Task: estimate the HSE06@PBE result for a two-dimensional crystal of InS (indium monosulfide) (uniaxial strain of -1.5% in the sheet plane, transverse to the shortest primitive vector).
Answer: electron affinity 4.39 eV

Q: What does r²SCAN give for a two-dimensional crystal of ordered Sb2Se2.5S0.5?
A: The electron affinity is 4.59 eV.

Task: estimate the r²SCAN result for a two-dimensional crystal of MnSb2F12 (uniaxial strain of -0.75% in the sheet plane, transverse to the shortest primitive vector).
Answer: electron affinity 5.63 eV

Task: estimate the optB86b-vdW result for a two-dimensional crystal of BiSbSe2Te.
Answer: electron affinity 4.94 eV

Task: estimate the PW91 result for a two-dimensional crystal of TlBr (thallous bromide) (both in-plane lattice constants changed by +0.8%).
Answer: electron affinity 2.53 eV

Q: What does PBE give for a sheet of In2SeS (remark: doubtful)?
A: The electron affinity is 4.70 eV.

Task: estimate the HSE06@PBE result for a two-dimensional crystal of Bi3SbTe6.
Answer: electron affinity 4.28 eV

Q: What does HSE06@PBE give for a two-dimensional crystal of MoS2 (molybdenum(IV) sulfide)?
A: The electron affinity is 3.71 eV.

Q: What does PBE give for a sheet of BiGaSeTe2 (on the lattice of BiSbSeTe2)?
A: The electron affinity is 4.35 eV.

Task: estimate the HSE06+D3(BJ) result for a two-dimensional crystal of ordered Hf0.75Ti0.25S2 (both in-plane lattice constants changed by -1%).
Answer: electron affinity 5.31 eV

Task: estimate the PBEsol result for a two-dimensional crystal of GeBiSbS4 (remark: doubtful).
Answer: electron affinity 5.08 eV

Task: estimate the PBEsol result for a sheet of WS2 (+1% biaxial strain in its plane).
Answer: electron affinity 3.99 eV

Q: What does r2SCAN+D4 give for a sheet of Sb2AsPS8?
A: The electron affinity is 4.61 eV.

Q: What does optB88-vdW give for a two-dimensional crystal of Bi5SbS9 (remark: doubtful)?
A: The electron affinity is 5.39 eV.

Q: What does PBE give for a sheet of Sb2S3 (on the lattice of Sb2Se3)?
A: The electron affinity is 4.66 eV.

Q: What does HSE06@PBE give for a two-dimensional crystal of SnSSe (uniaxial Δa/a_0 = -1.2%, with a the shortest lattice vector) (remark: doubtful)?
A: The electron affinity is 5.19 eV.

Q: What does PBEsol give for a two-dimensional crystal of CdSe (cadmium selenide)?
A: The electron affinity is 4.69 eV.

Q: What does r²SCAN give for a two-dimensional crystal of InGe2SbS5 (remark: doubtful)?
A: The electron affinity is 5.23 eV.

Task: estimate the PBE0@PBE result for a two-dimensional crystal of GeBi2SeTe3 (remark: doubtful).
Answer: electron affinity 4.69 eV

Q: What does PBE give for a two-dimensional crystal of HfSSe?
A: The electron affinity is 4.94 eV.

Q: What does PBE give for a sheet of GaSbBr6 (+1.5% biaxial strain in its plane)?
A: The electron affinity is 4.52 eV.

Q: What does PBEsol give for a sheet of CdSn3O4 (-2% uniaxial strain in its plane, at right angles to a shortest lattice vector) (remark: doubtful)?
A: The electron affinity is 2.84 eV.

Task: estimate the PBE result for a two-dimensional crystal of ordered MoSe1.75S0.25 (remark: doubtful).
Answer: electron affinity 3.64 eV

Q: What does revPBE give for a sheet of Ge4NH4Cl (remark: doubtful)?
A: The electron affinity is 3.07 eV.

Q: What does HSE06 give for a sheet of Li3ScGa2S6?
A: The electron affinity is 4.07 eV.

Q: What does optB88-vdW give for a two-dimensional crystal of GeSSe (remark: doubtful)?
A: The electron affinity is 5.99 eV.

Task: estimate the PBEsol result for a two-dimensional crystal of ordered Sn0.5Si0.5SSe (both in-plane lattice constants changed by +1.2%) (remark: doubtful).
Answer: electron affinity 5.66 eV

Q: What does PBEsol give for a two-dimensional crystal of WTe2 (tungsten telluride)?
A: The electron affinity is 2.94 eV.

Task: estimate the PBE result for a two-dimensional crystal of SnCd2Br6 (cell parameters taken from Mg2SnBr6).
Answer: electron affinity 3.70 eV

Task: estimate the PBEsol result for a sheet of CdSn5O6 (on the lattice of MgSn5O6) (remark: doubtful).
Answer: electron affinity 3.46 eV

Task: estimate the PBEsol+D3 result for a two-dimensional crystal of Bi2AsSb3Se4Te5 (remark: doubtful).
Answer: electron affinity 4.24 eV

Task: estimate the PBEsol result for a sheet of Ge2SSe.
Answer: electron affinity 3.36 eV